First-principles data

r²SCAN run on orthorhombic Mo3O12Sc2 finished: net spin moment = 0.0 μB/atom
r²SCAN run on B5Ba10CuN12 in P42/m, No. 84 finished: net spin moment = 0.0 μB/atom